First-principles data

| Crystal | Symmetry | Functional | Result |
|---|---|---|---|
| K2PbO2 | P-1 | HSE | calculated minimum vertical gap between the valence and conduction bands 2.73 eV; calculated band gap including spin-orbit coupling 2.72 eV; calculated smallest direct gap including spin–orbit coupling (SOC) 2.72 eV |
| Ca1 H2 O7 P2 | C2/c, No. 15 | r²SCAN | DOS effective mass m<sub>d</sub>* of the conduction band 0.53 m0; effective density of states for electrons at T = 300 K 9.7e+18 per cm³; energy separation between the two lowest conduction bands 1.25 eV; valence-band hole effective mass 5.5 m0; DOS effective mass m*<sub>DOS</sub> (holes) 11 m0; 300 K effective density of valence-band states N<sub>V</sub> 8.7e+20 per cm³ |
| Al3 Ba2 Ga1 Zn4 | P-4m2, No. 115 | r²SCAN | spectral position of the reflectivity minimum 500 nm; minimum reflectance of the dip 52 % |
| Br2 Pt1 S6 | P-1, No. 2 | HSE | calculated minimum vertical gap between the valence and conduction bands 2.40 eV; calculated band gap including spin-orbit coupling 2.38 eV; calculated smallest direct gap including spin–orbit coupling (SOC) 2.38 eV |